Computed values

With r²SCAN+rVV10, we obtain for triclinic K4NiP2S8 (P-1) a ΔE(VB1–VB2) of 0.00 eV. With DFT-r2SCAN, we obtain for tetragonal strontium trisulfide (P-421m) a ΔE(VB1–VB2) of 0.00 eV. With r²SCAN+rVV10, we obtain for triclinic BrClPdS (P-1) a ΔE(VB1–VB2) of 0.01 eV. With DFT-r2SCAN, we obtain for monoclinic As2H4NO7Sc (P21/c) a ΔE(VB1–VB2) of 0.00 eV. With r²SCAN+rVV10, we obtain for rhombohedral Br6InLi2Y (R3) a ΔE(VB1–VB2) of 1.30 eV. With DFT-r2SCAN, we obtain for trigonal CsF6HfNa (P-31c) a ΔE(VB1–VB2) of 0.00 eV. Calculations on SrI2·6H2O (P321) with r²SCAN+rVV10 yield a ΔE(VB1–VB2) of 0.00 eV. With DFT-r2SCAN, we obtain for KBi(SO4)2 (R32) a ΔE(VB1–VB2) of 0.00 eV. Calculations on monoclinic Ba2CaP2 (P21/c) with r²SCAN+rVV10 yield a ΔE(VB1–VB2) of 0.00 eV. Calculations on orthorhombic GeK2O4Zn (Pca21) with DFT-r2SCAN yield a ΔE(VB1–VB2) of 0.00 eV. Calculations on hexagonal lanthanum indate (P63/mmc) with DFT-r2SCAN yield a ΔE(VB1–VB2) of 0.00 eV. With DFT-r2SCAN, we obtain for alpha-AgI3O8 a ΔE(VB1–VB2) of 0.00 eV. With r²SCAN+rVV10, we obtain for orthorhombic CuO2RbTl2 (Pnnm) a ΔE(VB1–VB2) of 0.00 eV. With DFT-r2SCAN, we obtain for monoclinic BeF4InTl (P21/m) a ΔE(VB1–VB2) of 2.45 eV. Calculations on triclinic Hf2N2O (P1) with DFT-r2SCAN yield a ΔE(VB1–VB2) of 0.11 eV. Calculations on rhombohedral NdSe2Tl (R-3m) with r²SCAN+rVV10 yield a ΔE(VB1–VB2) of 1.03 eV. Calculations on trigonal Br6CsYZn (P312) with r²SCAN+rVV10 yield a ΔE(VB1–VB2) of 0.00 eV. With r²SCAN+rVV10, we obtain for monoclinic Cl3ErHoN (C2/m) a ΔE(VB1–VB2) of 0.51 eV. Calculations on CaZrSi2O7 (C2) with DFT-r2SCAN yield a ΔE(VB1–VB2) of 0.14 eV. With r²SCAN+rVV10, we obtain for triclinic C16H16O14U (P-1) a ΔE(VB1–VB2) of 0.36 eV. Calculations on rhombohedral RbSe2Sm (R-3m) with r²SCAN+rVV10 yield a ΔE(VB1–VB2) of 0.00 eV. With r²SCAN+rVV10, we obtain for tetragonal BaCaTe4 (P4/nbm) a ΔE(VB1–VB2) of 0.36 eV. With r²SCAN+rVV10, we obtain for rhombohedral Rb3Te8ThTm3 (R-3m) a ΔE(VB1–VB2) of 0.00 eV. Calculations on cubic erbium stannate (Fd-3m) with DFT-r2SCAN yield a ΔE(VB1–VB2) of 0.00 eV. With DFT-r2SCAN, we obtain for Ba4ZrN4 (P-1) a ΔE(VB1–VB2) of 0.17 eV. Calculations on monoclinic AuBiOSe (P21) with DFT-r2SCAN yield a ΔE(VB1–VB2) of 0.00 eV. With r²SCAN+rVV10, we obtain for triclinic C16H17IO3 (P-1) a ΔE(VB1–VB2) of 0.01 eV. With DFT-r2SCAN, we obtain for rhombohedral N2SrTh (R-3m) a ΔE(VB1–VB2) of 0.02 eV. Calculations on monoclinic OsRuSb4 (P2/m) with DFT-r2SCAN yield a ΔE(VB1–VB2) of 0.07 eV. With r²SCAN+rVV10, we obtain for monoclinic Cs3LaPm2Te6 (C2/m) a ΔE(VB1–VB2) of 0.00 eV. Calculations on monoclinic selenium (Cc) with r²SCAN+rVV10 yield a ΔE(VB1–VB2) of 0.28 eV. Calculations on BaPdWO6 (P312) with DFT-r2SCAN yield a ΔE(VB1–VB2) of 0.38 eV.